Computed values

| crystal | system | theory | remark | total energy referenced to the AbA BcB-stacked structure [meV per unit cell] |
|---|---|---|---|---|
| a parallel bilayer of WSe2 midway between AbA BcB and AbA CaC stacking | at -4% biaxial strain, sites lettered from the bottom, anions in capitals | rev-vdW-DF2 in Quantum ESPRESSO on VASP's geometries | not checked against measurements; sensitive to the choice of valence shells | 11.27 |